Simulation summary

Within GGA-PBEsol, WMoIr2Co4 (Amm2) is found to have a volume of 12 Å³/atom. Within LDA, hexagonal Ga2Sr (P6/mmm) is found to have a volume of 24 Å³/atom. rhombohedral In2Zr3 (R-3m) was studied in r²SCAN, where its density of states within about 0.2 eV of the Fermi level equals 0.920 states/eV per atom. Pd7PbAs2 (I4/mmm) was studied in PET-OMat-S (machine-learned potential), where its volume equals 17 Å³/atom. FeHfF6 (R-3) was studied in r²SCAN, where its calculated band gap equals 0.0 eV. Ti3SnO8 (P2) (+1.5% uniaxial strain along [100], other dimensions held) was studied in r²SCAN, where its hole mass (harmonic mean over directions) equals 2.346 m_e, its energy relative to the unstrained cell equals 2.268 meV/atom and its uniaxial stress, positive in tension equals 4.887 GPa. trigonal ordered Cs0.5K0.5Te0.5Se0.5 (P3m1) (-1.2% uniaxial deformation along [11-20]) was studied in HSE06, where its calculated smallest direct gap equals 1.778 eV, its hole mass (harmonic mean over directions) equals 1.820 m_e, its energy relative to the unstrained cell equals 0.337 meV/atom and its uniaxial stress, positive in tension equals -0.183 GPa. Within GGA-PBEsol, tetragonal PbCs2F2I4 (I4/mmm) is found to have a volume of 40 Å³/atom.